Computed values

| Compound | Symmetry | Case | Method | Cell volume per atom [Å³ per atom] |
|---|---|---|---|---|
| ordered Si0.5Ge0.375Sn0.125 | No. 8 | -3% (001) biaxial strain | HSE06 hybrid DFT | 22.5 |
| In3PTe2 | No. 139 | - | TM | 26.0 |